zinc-blende SiC, Ba on the Si site (BaSi), q = +2, spin state 2S = 4 by r2SCAN + T-matrix (remark: not checked against measurements; the defect's scattering is probably a little low; a charged defect's resonance can depend on the cell's size; leaves out scattering by the defect's spin or reorientation) => lowest resonant phonon-scattering frequency (sharp or broad, from the scattering phase shifts) 3.1 THz
ZnInGaO₄ (zinc indium gallium oxide) (R3m), Ce on the Zn site (CeZn), modeled as ordered, charge state q = +2 by PBEsol (partly with r2SCAN force constants) + T-matrix (remark: not checked against measurements; the defect's scattering is probably a little low; a charged defect's resonance can depend on the cell's size; the real, disordered material conducts heat much less well) => lowest resonant phonon-scattering frequency (sharp or broad, from the scattering phase shifts) 1.8 THz